Compound & Functional & Remark & Static dielectric constant ε0 \\
\hline
a-Si21.5Y10.9Sr4O63.5 & r2SCAN & a learned potential made the glass & 9.315 \\
amorphous B45Zn22Al17Ca16 oxide & r2SCAN & a learned potential made the glass & 7.815 \\
amorphous Ta61Al39 oxide & r2SCAN & a learned potential made the glass & 13.495 \\
a-Zr17.2La10.2Y9.1O63.4 & r2SCAN & a learned potential made the glass & 23.180 \\
a-Si–Mg–O–N (25.1 at.% Si, 17.5 at.% Mg, 36.7 at.% O and 20.7 at.% N) & r2SCAN & a learned potential made the glass & 8.530 \\
a-Ta13.9Zr9Y7.8Hf1.6O67.7 & r2SCAN & a learned potential made the glass & 20.420 \\
a-Ti17Zr16.3O66.7 & r2SCAN & a learned potential made the glass & 29.187 \\
amorphous Al60Mg33Si7 oxide & r2SCAN & a learned potential made the glass & 8.794 \\
a-Si–Ba–O–N (37.5 at.% Si, 4.6 at.% Ba, 14.5 at.% O and 43.4 at.% N) & r2SCAN & a learned potential made the glass & 8.827 \\
a-Al20.1Hf8Sc7.6Si2.3O62 & r2SCAN & a learned potential made the glass & 11.927 \\
a-Sn24.8Zn4.3Ga3.6Al3.2O64.1 & r2SCAN & a learned potential made the glass & 13.598 \\
amorphous Si29Ga8Te63 & r2SCAN & a learned potential made the glass & 10.599 \\